gaseous Ga(SiH3)2⁻, singlet, anion of: bis(silyl)gallium / ωB97X-D3(BJ) / Hirshfeld charge on the Ga atom -0.22 e / Hirshfeld charge on each silyl ligand -0.39 e
gaseous GaCl2(PH3)⁺, singlet, cation of: dichloro(phosphine)gallium / ωB97X-D3(BJ) / Hirshfeld charge on the Ga atom 0.58 e / Hirshfeld charge on each Cl atom -0.08 e / Hirshfeld charge on the phosphine ligand 0.58 e
gaseous GaMe(OH), name: hydroxo(methyl)gallium / ωB97X-D3(BJ) / Hirshfeld charge on the Ga atom 0.37 e / Hirshfeld charge on the methyl ligand -0.12 e / Hirshfeld charge on the hydroxo ligand -0.26 e / Hirshfeld spin population on the Ga atom 0.70 / Hirshfeld spin population on the methyl ligand 0.19 / Hirshfeld spin population on the hydroxo ligand 0.10
gaseous Ga(allyl), name: (allyl)gallium / ωB97X-D3(BJ) / Hirshfeld charge on the Ga atom 0.21 e / Hirshfeld charge on the allyl ligand -0.21 e